Task: estimate the HSE06 ΔSCF on r2SCAN geometries result for a nearest-neighbor Mg<sub>Hf</sub>–C<sub>O</sub> pair in monoclinic HfO<sub>2</sub> [P2<sub>1</sub>/c] (charge +2, on the O site with 3 Hf at 2.04 to 2.14 Å, atom: Mg with 6 O at 1.96 to 2.44 Å and 1 C at 2.34 Å, part of the defect) (remark: such values missed their lab check, which had only other elements; the frozen core may make Mg's shifts 10 to 20% too large).
Answer: core-level Mg 2p binding-energy shift (relative to Mg on Hf's site at charge -2) 1.19 eV

Q: What does PBEsol ΔSCF on r2SCAN geometries give for a nearest-neighbor N<sub>O</sub>–Mg<sub>Hf</sub> pair in ordered Hf<sub>0.5</sub>Zr<sub>0.5</sub>O<sub>2</sub> [Pc] (polar orthorhombic phase, Hf and Zr in alternate (001) planes, charge +3, on the O site with 2 Hf at 2.04 to 2.13 Å and 1 Zr at 2.17 Å, atom: Mg with 6 O at 1.90 to 2.24 Å and 1 N at 2.44 Å, part of the defect) (remark: such values missed their lab check, which had only other elements; the frozen core may make Mg's shifts 10 to 20% too large)?
A: The core-level Mg 2p binding-energy shift (relative to Mg on Hf's site at charge -2) is 0.56 eV.

Q: What does r2SCAN ΔSCF give for F on O's site next to Mg on In's site in bixbyite In2O3 [Ia-3] (charge 0, on the In site with 6 O at 2.18 Å, atom: Mg with 5 O at 2.06 to 2.14 Å and 1 F at 2.17 Å, part of the defect) (remark: such values missed their lab check, which had only other elements; the frozen core may make Mg's shifts 10 to 20% too large)?
A: The core-level Mg 2p binding-energy shift (relative to Mg on In's site at charge -1) is 0.53 eV, the initial-state part of the Mg 2p shift (relative to Mg on In's site at charge -1) is 0.49 eV and the final-state (screening) part of the Mg 2p shift (relative to Mg on In's site at charge -1) is 0.04 eV.

Task: estimate the HSE06 ΔSCF on r2SCAN geometries result for a nearest-neighbor Mg<sub>Zn</sub>–Al<sub>Zn</sub> pair in ZnGaInO<sub>4</sub> [P2/m] (Ga and Zn ordered in rows, charge +1, atom: Mg with 5 O at 1.96 to 2.19 Å, part of the defect) (remark: such values missed their lab check, which had only other elements; the frozen core may make Mg's shifts 10 to 20% too large).
Answer: core-level Mg 2p binding-energy shift (relative to Mg on Zn's site at charge 0) 0.40 eV